According to r2SCAN+U+rVV10, orthorhombic CoWO₃(SeO₄) in Pmmn has a mean atomic volume of 12.9 A^3/atom.

According to r²SCAN, the (213) facet of tetragonal Fe₅SiB₂ in I4/mcm has a surface energy of 2.39 J m⁻².

At the r2SCAN+rVV10 level, triclinic Cu₄Bi₂O in P1 shows a density of 9.42 g/cm3, an energy relative to competing phases of 54 meV atom⁻¹, a cohesive energy (E_coh) of 3.76 eV per atom and a DOS at EF of 0.22 per eV per atom.

At the r²SCAN level, Co2Mo5N8 in P2/c shows a mean atomic volume of 10.2 A^3/atom.